Calculated properties

Compound & Symmetry & Method & Result & observed \\
\hline
CsScF4 (cesium scandium fluoride) & Ama2 & r2SCAN & ρ 3.67 g/cc; energy relative to competing phases 14 meV per atom; E_coh per atom 5.26 eV atom⁻¹ & - \\
intermetallic LaSn & Cmcm & r2SCAN & ρ 6.63 g/cc; energy relative to competing phases -21 meV per atom; E_coh per atom 4.52 eV atom⁻¹; density of states at the Fermi level 0.72 per eV per atom & - \\
Re2BC & P-3m1 & PBEsol & ρ 16.27 g/cc; energy relative to competing phases 29 meV per atom; density of states at the Fermi level 0.26 per eV per atom & - \\
MgSeO3 (magnesium selenite) & C2/c & r2SCAN & ρ 3.67 g/cc; energy relative to competing phases -61 meV per atom; E_coh per atom 4.34 eV atom⁻¹ & - \\
NaAlO2 & P63/mmc & r2SCAN & ρ 3.62 g/cc; E_coh per atom 5.37 eV atom⁻¹ & NaAlO2 (Pna21): density = 2.69 g/cm³ \\
Sr3Y2Mo3O6N6 & Ia-3 & r2SCAN & ρ 4.94 g/cc; energy relative to competing phases 12 meV per atom; E_coh per atom 5.87 eV atom⁻¹ & - \\
Gd2Pd2O7 (gadolinium palladium oxide) & P2_1 & r2SCAN & ρ 7.88 g/cc; energy relative to competing phases 118 meV per atom; E_coh per atom 5.24 eV atom⁻¹ & - \\
ilmenite-type NiMnO3 & - & r2SCAN+U & ρ 5.67 g/cc; energy relative to competing phases -43 meV per atom & - \\
Ni2Cd3Ge (nickel cadmium germanide) & Fd-3m & r2SCAN & ρ 9.30 g/cc; energy relative to competing phases 11 meV per atom; E_coh per atom 2.85 eV atom⁻¹; density of states at the Fermi level 0.38 per eV per atom & - \\
YS2 & P21/c & r2SCAN & ρ 4.19 g/cc; E_coh per atom 5.33 eV atom⁻¹ & YS2 (phase not stated): density = 4.25 g/cm³ \\
Ga6SbBr6Cl5 & C2 & rev-vdW-DF2 & ρ 3.59 g/cc & - \\
Sc3Bi2I2 (scandium bismuth iodide) & R-3m & r2SCAN+D4 & ρ 6.32 g/cc; energy relative to competing phases -1 meV per atom; density of states at the Fermi level 0.30 per eV per atom & - \\
Y7Th2C3N3F6 & P3m1 & r2SCAN & ρ 6.64 g/cc; energy relative to competing phases 26 meV per atom; E_coh per atom 6.39 eV atom⁻¹; density of states at the Fermi level 0.16 per eV per atom & - \\
CrTe16S7O56 & Pm & r2SCAN+rVV10 & ρ 4.67 g/cc; energy relative to competing phases 12 meV per atom; E_coh per atom 4.07 eV atom⁻¹ & - \\
Ni6IrZn3Ga2C & Pmmm & r2SCAN & ρ 9.80 g/cc; E_coh per atom 4.24 eV atom⁻¹; density of states at the Fermi level 0.553 per eV per atom & - \\
intermetallic AcPdIn & Pnma & r2SCAN & ρ 9.58 g/cc; energy relative to competing phases 13 meV per atom; E_coh per atom 4.17 eV atom⁻¹; density of states at the Fermi level 0.46 per eV per atom & - \\
KLiSiAs2 & Fddd & r2SCAN & ρ 3.07 g/cc; energy relative to competing phases -30 meV per atom; E_coh per atom 3.16 eV atom⁻¹ & - \\
NaMn7Ir6As (sodium manganese iridium arsenide) & P4/nmm & r2SCAN & ρ 12.35 g/cc; energy relative to competing phases 17 meV per atom; E_coh per atom 5.12 eV atom⁻¹; density of states at the Fermi level 0.41 per eV per atom & - \\
WMoO6 & P21 & r2SCAN+U+rVV10 & ρ 6.13 g/cc; energy relative to competing phases 1 meV per atom & - \\
RhPt6Ge (rhodium platinum germanide) & I4mm & r2SCAN & ρ 18.19 g/cc; energy relative to competing phases 69 meV per atom; E_coh per atom 5.55 eV atom⁻¹; density of states at the Fermi level 0.88 per eV per atom & - \\
Ca2TiO4 & I4/mmm & r2SCAN+rVV10 & ρ 3.71 g/cc; energy relative to competing phases 43 meV per atom; E_coh per atom 6.36 eV atom⁻¹ & - \\
SrB2O4 & Pbcn & r2SCAN+rVV10 & ρ 3.41 g/cc; energy relative to competing phases 26 meV per atom; E_coh per atom 6.66 eV atom⁻¹ & - \\
GaMoO3 & C2/m & r2SCAN+U & ρ 5.91 g/cc; energy relative to competing phases -9 meV per atom & - \\
NdZnAsO & R-3m & HSE06 & ρ 6.62 g/cc; energy relative to competing phases 10 meV per atom & - \\